Task: estimate the DFT-r2SCAN result for cubic ZnPdNiIn (F-43m).
Answer: theoretical density 9.770 g/cm³, mean distance to the closest neighbouring atom 2.671 Å, cell parameter a 6.169 Å and average Zn-site bond length (8 nearest neighbors) 2.671 Å

Task: estimate the DFT-HSE06 result for tetragonal LaFe2C2 (I4/mmm) (remark: without LO-TO splitting).
Answer: top zone-centre optical mode 622 cm⁻¹

Q: What does MACE-MPA-0 (machine-learned potential) give for rhombohedral Na2TaBiO6 (R3)?
A: The modulus of rigidity (Hill average) is 53.42 GPa, the VRH-averaged elastic modulus E is 138.6 GPa, the C11 is 209.9 GPa, the C12 is 60.37 GPa, the C13 is 75.09 GPa and the C33 is 182.5 GPa.

Task: estimate the PET-OMat-S (machine-learned potential) result for cubic gallium orthoniobate (F-43m) (ε_[110] = -0.75%, uniaxial).
Answer: elastic strain energy 0.205 meV atom⁻¹ and σ (uniaxial, tension positive) -0.355 GPa

Task: estimate the r2SCAN-L result for IrRe3 (Pm-3m).
Answer: V/N 14.7 Å³ per atom

Q: What does DFT-PBEsol give for tetragonal MnV3P2 (I4mm)?
A: The net magnetization is 0.49 μB/atom.

Q: What does DFT-r2SCAN give for tetragonal Mg6LaSc (P4/mmm)?
A: The E_form is -0.08 eV per atom.

Q: What does SCAN0 give for tetragonal BeCd2Hg2Se5 (I-4m2)?
A: The computed Eg^dir is 1.606 eV.